A sheet of WMo2ReSe8 (Pm) (3 layers) was studied in HSE06+D3(BJ), where its average DOS within approximately ±0.2 eV of the Fermi level equals 0.175 states/eV per atom.
Within DFT (LDA), the (010) surface of Sc6Ge2PTe3 (C2/m) (11.8 Å film) is found to have an average DOS within approximately ±0.2 eV of the Fermi level of 0.452 states/eV per atom.
A (110) film of MgIr4 (slab thickness ca. 13 Å, Miller indices {210} referred to the underlying cubic lattice) was studied in DFT-HSE06, where its average DOS within approximately ±0.2 eV of the Fermi level equals 0.527 states/eV per atom.
Within DFT-PBEsol, Sc3CAs (#63) is found to have an average DOS within approximately ±0.2 eV of the Fermi level of 0.847 states/eV per atom, an isotropic shear modulus μ (Hill approximation) of 70.55 GPa, an E_VRH of 174.1 GPa, a Voigt-Reuss-Hill Poisson ratio ν_VRH of 0.234, a longitudinal wave speed cL in a polycrystal of 6.796 km/s and a S-wave velocity of the polycrystalline material of 4.008 km/s.
Within DFT-r2SCAN, the (100) surface of Co2Pd2Ni5 (C2/m) (5.1 Å film) is found to have an average DOS within approximately ±0.2 eV of the Fermi level of 0.888 states/eV per atom, a spin polarization near EF of -68.91 % and a maximum local spin moment of 2.233 Bohr magnetons.
Within vdW-DF3-opt2, the (10-11) surface of ScCo6Ge4Si2 (P6/mmm) (11.2 Å film) is found to have an average DOS within approximately ±0.2 eV of the Fermi level of 0.664 states/eV per atom.
The (11-20) surface of Sc4GaAlN2 (P-6m2) (8.0 Å film) was studied in r²SCAN+SOC, where its average DOS within approximately ±0.2 eV of the Fermi level equals 0.607 states/eV per atom.
PtPd3P (#12) was studied in rev-vdW-DF2, where its average DOS within approximately ±0.2 eV of the Fermi level equals 0.467 states/eV per atom.
The (110) surface of Hf4MnRh3 (#123) (11.4 Å thick film) was studied in HISS, where its average DOS within approximately ±0.2 eV of the Fermi level equals 0.307 states/eV per atom.
Within HISS, the (010) surface of TaW3Mo4 (#71) (4.5 Å thick film) is found to have an average DOS within approximately ±0.2 eV of the Fermi level of 0.728 states/eV per atom.
Within r²SCAN+SOC, the (111) surface of VPd3 (#221) (4.4 Å thick film) is found to have an average DOS within approximately ±0.2 eV of the Fermi level of 0.788 states/eV per atom, a maximum local spin moment of 2.043 Bohr magnetons and a maximum magnitude of the site-projected orbital moment of 0.020 Bohr magnetons.
The (010) surface of Ba4Ag2N (#11) (7.7 Å thick film) was studied in optB88-vdW (remark: doubtful: the cells may differ in a second way, such as a distortion that only some of them made, so their differences needn't come from the stated change), where its average DOS within approximately ±0.2 eV of the Fermi level equals 0.680 states/eV per atom.
The (11-20) surface of Y2ZnGa3 (#156) (8.7 Å thick film) was studied in BEEF-vdW, where its average DOS within approximately ±0.2 eV of the Fermi level equals 0.517 states/eV per atom.
The (001) surface of YRh4Ge2 (#136) (9.6 Å thick film) was studied in r²SCAN+SOC, where its average DOS within approximately ±0.2 eV of the Fermi level equals 0.876 states/eV per atom.
Within HSE12s, a (110) film of CaSc4Pd5 (film thickness ~9 Å, plane indexed on the ordered lattice, Sr replacing the outermost Ca atoms) is found to have an average DOS within approximately ±0.2 eV of the Fermi level of 0.524 states/eV per atom.
The (100) surface of SrMgZnGe2 (I-4m2) (4.4 Å film) was studied in SG4, where its average DOS within approximately ±0.2 eV of the Fermi level equals 0.359 states/eV per atom.